{"compound": "lead cadmium telluride (Pb4CdTe5)", "space_group": "C2/m", "system": "Bi substitutional on Pb (Bi_Pb) (site 2 of 2), 1 of 12 replaced", "method": "HSE06", "calculated energy of the lowest unoccupied state relative to the highest occupied state [eV]": 0.000}
{"compound": "Sc2PtPdGa4 intermetallic", "system": "thin film exposing the (010) face, approximately 8 Å thick, indexed in the ordered unit cell, with Sn on the outermost Ga sites", "method": "r2SCAN", "work function φ [eV]": 4.09}